r²SCAN+rVV10 run on bare Cu(111), C atom (in C2H6N; bonded to 3 H and N; one of 4 alike) of the adsorbed product of the step Ti(NMe2)3* → Ti(NMe2)2* + NMe2* (earlier: Ti(NMe2)4 dissociates at its bond to NMe2), coverage 1.14 per nm² (remark: the product may have lower forms) finished: length of the C–H bond = 1.10 Å, length of the C–N bond = 1.46 Å, perpendicular height above the outermost heavy atom of the adsorbate-free substrate = 2.7 Å
r²SCAN+rVV10 run on hydroxylated monoclinic HfO2(001) surface (7.6 bridging OH/nm²), C atom (bonded to 3 H and C; 2.5 Å above the adsorbate-free surface's top heavy atom) of intact adsorbed acetylacetone (enol), adsorbate coverage of 0.95 per nm² (remark: at best metastable, as a reacted form is lower) finished: length of the C–H bond = 1.09 Å, C–C bond length = 1.50 Å
r²SCAN+rVV10 run on (2×2)-O/Ru(0001) (0.25 ML, hcp hollow), C atom (bonded to 3 H and C; one of 12 alike) of intact adsorbed Hf(OtBu)4, adsorbate coverage of 0.57 per nm² (remark: a bond of the surface opens) finished: length of the C–H bond = 1.09 Å, C–C bond length = 1.53 Å, perpendicular height above the outermost heavy atom of the adsorbate-free substrate = 4.6 Å